GGA-PBEsol gives a neutral vacancy on the Hg sublattice (site 3 of 3) in ordered Hg0.375Zn0.625S0.875Se0.125 (P3m1) (48-atom supercell) (remark: doubtful: the moment doesn't fit the electron count, so bands are partly filled on this k-mesh) a total spin moment ms of the cell of 0.550 μ_B and a max. atomic spin moment ms of 0.084 μ_B.
r²SCAN predicts that Sb replacing Hf in hafnium pyrovanadate (Pa-3) (1 out of 4) has a total spin moment ms of the cell of 0.926 μ_B and a max. atomic spin moment ms of 0.105 μ_B.
rMS-RPBEl predicts that Se replacing N in copper(I) tetracyanoborate (P-43m) (1 out of 16) has a total spin moment ms of the cell of 1 μ_B and a max. atomic spin moment ms of 0.400 μ_B.
PBEsol+SOC predicts that Re replacing Ta in M-type gadolinium tantalate (doped with 25% rhenium) (remark: doubtful) has a total spin moment ms of the cell of 29.72 μ_B, a max. atomic spin moment ms of 6.758 μ_B and a largest magnitude of the atomic orbital moment μL of 0.115 μ_B.